Simulation summary

- A15 Nb3Pt (Pm-3n): MS0 formation energy -0.5 eV per atom
- TiWCAs (No. 186): r2SCAN+SOC formation energy -0.6 eV per atom
- Sr2CdS3 (No. 71): HSE06 formation energy -1.7 eV per atom
- Ba2Pb3SnS6 (No. 5): r2SCAN formation energy -1.2 eV per atom